Simulation summary

With r²SCAN on r²SCAN+rVV10 geometries, we obtain for a surface Al atom (bonded to 3 O, and to Cl of the adsorbate; 0.1 Å below the adsorbate-free surface's top heavy atom) beside reacted HCl (split into Cl (on Al) and H (on O)) on clean surface of Al2O3 in the amorphous phase (surface coverage 0.90 nm⁻²) (remark: one small patch, and a learned potential made the glass; other products may be lower) a Bader charge of Al (ground state) of 2.46 e and a Bader charge of Al (with the core hole, counting its charge) of 2.87 e.